{"formula": "Mg2VB5 (170) surface", "sg": "Cmcm, no. 63", "xc": "r2SCAN", "surface formation energy [J/m^2]": 2.03}